DFT results

| Formula | Space group | Case | Theory | Remark | Formation energy [eV per atom] |
|---|---|---|---|---|---|
| Cd2MgSe6Zn3 | Pmm2 | - | r2SCAN meta-GGA | - | -0.91 |
| FeLa3Sb | P4mm | - | HSE06 hybrid DFT | - | -0.28 |
| Ag2NbZr3 | P4/mmm | - | r2SCAN-L | - | 0.03 |
| CaLa2YRu | P4/mmm | - | TM | - | -0.04 |
| ordered Ge0.7Sn0.3 | Imm2 | - | DFT (PBEsol) | - | 0.04 |
| NbSi6Ta2 | C222 | - | DFT-LDA | - | -0.59 |
| GeO4Zr | C2/m | - | DFT (PBEsol) | - | -2.52 |
| Cu3S4Sr | Cmmm | - | HSE06 hybrid DFT | - | -0.58 |
| CuRhSnTi | F-43m | - | r2SCAN meta-GGA | - | -0.48 |
| Ca2BiI | R-3m | - | MS0 | - | -1.23 |
| Hg2MgSe2Te | Imm2 | - | r2SCAN meta-GGA | - | -0.56 |
| TaTiSi | I4/mmm | - | optB88-vdW | - | -0.51 |
| Au2HgSe3SnTe | Cm | - | DFT (PBEsol) | - | -0.09 |
| AlAu2Ca | R-3m | - | r2SCAN+D3(BJ) | doubtful: it includes the strain energy of another functional's geometry | -0.65 |
| Al2CuNaO4 | R-3m | superlattice, 2/2 stacking | GAM | - | -1.71 |
| CuGeZr | P6_3/mmc | - | PET-OMat-S (machine-learned potential) | - | -0.55 |
| PdV2 | Fd-3m | - | PET-OMat-S (machine-learned potential) | - | -0.08 |
| VPt | P4/mmm | - | PET-OMat-S (machine-learned potential) | - | -0.56 |
| ordered BiAl0.75Ga0.25O3 | P-1 | - | HSE06 hybrid DFT | - | -1.90 |
| ordered Mg0.5Hg0.25Zn0.25Se | P3m1 | - | r2SCAN meta-GGA | - | -0.99 |
| ZrNbMoIr | F-43m | - | TM | - | -0.44 |
| ordered Cs0.5K0.5HCl2 | I422 | - | r2SCAN+SOC | - | -1.44 |
| ordered Ga0.5Al0.5As | P2/m | - | PET-OMAD-S (machine-learned potential) | - | -0.18 |
| AlHfInNb | P4mm | - | MS2 | - | -0.26 |
| CsLaMo2O8 | P-3m1 | - | DFT (PBEsol) | - | -2.45 |
| BaBeO4Si | Cm | - | r2SCAN meta-GGA | - | -3.22 |
| FIK | I4/mmm | - | DFT-LDA | doubtful: it includes the strain energy of another functional's geometry | -2.02 |
| BiSSb3Te5 | Pm | - | r2SCAN+rVV10 | - | -0.19 |
| V6PtSi | Pm-3 | - | PET-OMAD-S (machine-learned potential) | - | -0.50 |
| AlInS4Zn | I-4 | - | r2SCAN meta-GGA | - | -1.03 |
| LaSeF | R-3m | - | r2SCAN meta-GGA | - | -3.25 |
| S3Se5Sn3Ti | P3m1 | - | DFT-LDA | - | -0.59 |